First-principles data

compound  symmetry  functional  energy cost of exfoliation per unit area (ΔE_exf) [meV/Å²]  exfoliation energy [meV per atom]  monolayer ionization energy [eV]  single-layer electron affinity [eV]
ScPSe3S  P-1  r²SCAN+rVV10  15.4  55  6.28  4.64